| crystal | space group | system | lab value | functional | remark | result |
|---|---|---|---|---|---|---|
| Ti₃SiO₈ | Immm, orthorhombic | - | - | rigid-ion Morse (force field) | - | enthalpy of mixing ΔH_mix from the P42/mnm end members TiO₂ and SiO₂ 38.47 meV/atom |
| Cu2Al3 | P-3m1 | (10-11) surface, 8.8 Å film | - | DFT (PBEsol) | - | density of states within about 0.2 eV of the Fermi energy 0.384 states/eV per atom |
| TiTaS₂ | Imm2, orthorhombic | - | - | PET-MAD-S 1.6 (machine-learned potential) | - | lowest q = 0 optical phonon frequency ν_opt (minus sign if imaginary) 135.7 cm⁻¹ |
| α-cristobalite silica(001) | P4₁2₁2, tetragonal | 8.6 Å slab | SiO2 (amorphous): ionisation energy = 9.4 eV | DFT (PBE) | - | ionization energy 7.95 eV |
| HfZr₂TiO₈ | I4̄2m, tetragonal | neutral vacant Zr site (Va_Zr), 24-atom supercell | - | DFT (PBEsol) | - | mean outward relaxation of the nearest neighbours around the defect 0.424 Å; maximum host-atom displacement 1.252 Å |
| BN (boron nitride) | F4̄3m, cubic | (110) face, 3.8 Å slab | - | DFT-LDA | - | ionization energy 6.47 eV |
| BaCaTi₂O₆ | Amm2, orthorhombic | - | - | rev-vdW-DF2 | - | calculated largest Eg near the Fermi energy 2.191 eV; calculated energy separation between the highest filled and lowest empty states 2.191 eV |
| SnSSe | P3m1 | As substituting for S (site 2 of 2), 1 in 8 | - | PBEsol+D3(BJ) | doubtful: it includes the strain energy of another functional's geometry | substitutional energy 1.58 eV |
| HfTiGe₂Te₈ | Cm, monoclinic | - | - | rVV10 | - | V/N 30.1 Å^3/atom |
| chalcopyrite silver aluminum telluride(110) | - | 11.0 Å slab | - | DFT (PBEsol) | - | EA 4.01 eV |
| In₂Ga₂Se₃Te | Pm, monoclinic | ultrathin sheet, 1L | - | PBE+D3(BJ) | doubtful | ionization energy 5.29 eV |
| Ta2NbAl9 | C2/m | (100) surface, 20.4 Å film | - | DFT (PBE) | doubtful: it includes the strain energy of another functional's geometry | specific surface energy 1.72 J/m2 |
| GaAl₂AsSb₂ | P3m1, trigonal | - | - | PET-OMat-S (machine-learned potential) | - | ΔEf -0.22 eV per atom |
| TaWMoAsP₂ | Cm, monoclinic | - | - | SevenNet-l3i5 (machine-learned potential) | - | ΔEf -0.53 eV per atom |
| Rh2O3(II)-type alumina(010) | - | 7.2 Å slab | Al2O3 (phase not stated): mean surface energy = 0.905 J/m² (face) | PBE+D3(BJ) | doubtful: it includes the strain energy of another functional's geometry | specific surface energy 2.40 J/m2 |
| GeSiO₄(010) | Pc, monoclinic | 10.2 Å slab | - | DFT (PBEsol) | - | specific surface energy 1.28 J/m2 |
| CoNi₃Si₈ | P4/mmm, tetragonal | neutral vacant Co site (Va_Co), 48-atom supercell | - | r2SCAN meta-GGA | - | density of states within about 0.4 eV of the Fermi energy 0.222 states/eV per atom |
| InGaO3 | R-3 | (0001) surface, 4.7 Å film | - | vdW-DF-C09 | - | EA 4.03 eV |
| TiAl | P-6m2 | - | - | EAM (force field) | - | V/N 16.6 Å^3/atom |
| LaAlGe (lanthanum aluminum germanide) | I4₁md, tetragonal | - | - | SevenNet-0 (machine-learned potential) | - | ΔEf -0.73 eV per atom |
| InAl₂N₃(110) | Cmc2₁, orthorhombic | 4.9 Å slab | - | SevenNet-l3i5 (machine-learned potential) | - | specific surface energy 1.71 J/m2 |
| GaAlP2 | Cm | - | - | DFT (PBEsol) | - | ΔEf -0.49 eV per atom |
| Sc₂FeCoO₆ | R3, rhombohedral | - | - | r2SCAN meta-GGA | - | magnetic moment 0.90 μ_B/atom |
| Cd3Se2S | Cmc21 | - | - | Stillinger-Weber (force field) | - | V/N 26.7 Å^3/atom |
| SnC | P63mc | neutral Sn-on-C antisite (site 1 of 3), 48-atom cell | - | r2SCAN meta-GGA | - | mean outward relaxation of the nearest neighbours around the defect 0.333 Å; maximum host-atom displacement 0.520 Å |
| YTiGe | P4/nmm | (100) surface, 8.0 Å film | - | DFT-LDA | - | work function φ 3.61 eV |
| Ga₅AlN₄As₂ | P3m1, trigonal | neutral As-on-N antisite (As_N) (site 3 of 4), 36-atom supercell | - | r2SCAN meta-GGA | - | mean outward relaxation of the nearest neighbours around the defect 0.322 Å; maximum host-atom displacement 0.350 Å |
| Hf₂ZrS₃Se₃ | Cm, monoclinic | ultrathin sheet, 1L | - | HSE06@PBE | - | calculated electronic band gap 1.51 eV |
| Al3GaH12 | R-3m | - | - | DFT (PBEsol) | - | vL (polycrystal) 7.131 km s⁻¹; polycrystalline transverse sound velocity 4.587 km s⁻¹; elastic Debye temperature θD 661.6 K |
| LaGaSb₂(110) | C222₁, orthorhombic | 4.3 Å slab | - | DFT (PBEsol) | - | mean nearest-neighbour distance 2.761 Å; film thickness t from the outermost nuclear positions 4.519 Å; minimum interatomic distance 2.495 Å |
| Ta3NbP4 | C2 | - | - | DFT (PBEsol) | - | crystallographic density Dx 10.19 g/cm3; mean nearest-neighbour distance 2.512 Å; lattice constant a 4.683 Å; unit-cell parameter b 11.29 Å; lattice parameter c 4.683 Å; interaxial angle β in the conventional cell 90.08 deg |
| GeSi3 | P3m1 | As substituting for Ge (next to 1 Ge and 3 Si), 1 in 9 | - | SevenNet-l3i5 (machine-learned potential) | - | substitutional energy 0.21 eV |